Calculated properties

Al (space group Fm-3m), at 4 GPa; revTPSS; average DOS within approximately ±0.2 eV of the Fermi level 0.375 states/eV per atom; mean magnitude of the group velocity on the Fermi surface 14.67 10⁵ m/s
AuAg3 (space group #65); PBE; average DOS within approximately ±0.2 eV of the Fermi level 0.291 states/eV per atom
TiRuC (space group P-62m); vdW-DF; average DOS within approximately ±0.2 eV of the Fermi level 0.628 states/eV per atom
hexagonal NbB2; LDA+SOC; average DOS within approximately ±0.2 eV of the Fermi level 0.345 states/eV per atom; mean magnitude of the group velocity on the Fermi surface 8.109 10⁵ m/s
Sb2Ga3As5 (space group #8); LDA (remark: doubtful: the cells may differ in a second way, such as a distortion that only some of them made, so their differences needn't come from the stated change); average DOS within approximately ±0.2 eV of the Fermi level 0.242 states/eV per atom
IrNiGeSi (space group Pm), -0.75% biaxial strain in the (001) plane; rev-vdW-DF2; average DOS within approximately ±0.2 eV of the Fermi level 0.356 states/eV per atom; elastic strain energy 1.396 meV/atom; ⟨σ∥⟩ (tension positive) -2.071 GPa
hexagonal diamond Sn (space group #194); rev-vdW-DF2 (remark: doubtful); average DOS within approximately ±0.2 eV of the Fermi level 0.062 states/eV per atom
PbFe2SnO6 (space group P4/mmm); PBE (remark: doubtful); average DOS within approximately ±0.2 eV of the Fermi level 0.360 states/eV per atom
γ-VH2 (space group #225); WC; average DOS within approximately ±0.2 eV of the Fermi level 0.478 states/eV per atom; mean magnitude of the group velocity on the Fermi surface 3.421 10⁵ m/s
RhPtAl2 (space group P4/mmm); PBEsol; average DOS within approximately ±0.2 eV of the Fermi level 0.397 states/eV per atom; mean magnitude of the group velocity on the Fermi surface 6.242 10⁵ m/s
Ga2Al2N3Sb (space group #6), same cell size and shape as Ga2Al2N3As; PBEsol; average DOS within approximately ±0.2 eV of the Fermi level 0.131 states/eV per atom
NiBi2 (space group #12), under biaxial strain of -1.6% in the (001) plane; PBE; average DOS within approximately ±0.2 eV of the Fermi level 0.474 states/eV per atom; elastic strain energy 3.316 meV/atom; ⟨σ∥⟩ (tension positive) -1.334 GPa
La2AlGaSe6 (space group #123); LAK; average DOS within approximately ±0.2 eV of the Fermi level 0.188 states/eV per atom
RuRhAg2 (space group #123); r2SCAN; average DOS within approximately ±0.2 eV of the Fermi level 1.509 states/eV per atom; mean magnitude of the group velocity on the Fermi surface 2.759 10⁵ m/s
TiTaSi4 (space group #22), -2.4% uniaxial strain parallel to [100]; r2SCAN; average DOS within approximately ±0.2 eV of the Fermi level 0.267 states/eV per atom
TiOCl, sheet; PBE+U; average DOS within approximately ±0.2 eV of the Fermi level 0.497 states/eV per atom
Zn4ZrP2As2 (space group #123), under biaxial strain of +1% in the (001) plane; PBEsol; average DOS within approximately ±0.2 eV of the Fermi level 0.170 states/eV per atom; elastic strain energy 1.688 meV/atom; ⟨σ∥⟩ (tension positive) 1.546 GPa
SnWSeTe3 (space group P3m1); PBEsol; average DOS within approximately ±0.2 eV of the Fermi level 0.380 states/eV per atom
Zr2CN (space group #123), under biaxial strain of +1.2% in the (001) plane; PBE; average DOS within approximately ±0.2 eV of the Fermi level 0.258 states/eV per atom; mean magnitude of the group velocity on the Fermi surface 7.824 10⁵ m/s; elastic strain energy 5.821 meV/atom; ⟨σ∥⟩ (tension positive) 6.173 GPa
Ag5CuSn2 (space group Pm), +2.4% biaxial strain in the (001) plane; r2SCAN; average DOS within approximately ±0.2 eV of the Fermi level 0.273 states/eV per atom; elastic strain energy 5.981 meV/atom; ⟨σ∥⟩ (tension positive) 2.164 GPa
Ti2CN (space group R-3m), -0.8% uniaxial strain along [0001]; PBEsol; average DOS within approximately ±0.2 eV of the Fermi level 0.329 states/eV per atom; elastic strain energy 0.903 meV/atom; stress along the uniaxial loading direction (positive for tension) -3.634 GPa
NiSi (space group #194), initialized in the wurtzite phase; PBEsol; average DOS within approximately ±0.2 eV of the Fermi level 0.481 states/eV per atom; energy relative to the P213 phase 463.4 meV/atom
B2 RuAl (space group #221); revPBE; average DOS within approximately ±0.2 eV of the Fermi level 0.839 states/eV per atom; mean magnitude of the group velocity on the Fermi surface 5.237 10⁵ m/s
AuAgSn3 (space group #5), +3% uniaxial strain parallel to [100]; PBEsol; average DOS within approximately ±0.2 eV of the Fermi level 0.375 states/eV per atom; stress along the uniaxial loading direction (positive for tension) 0.867 GPa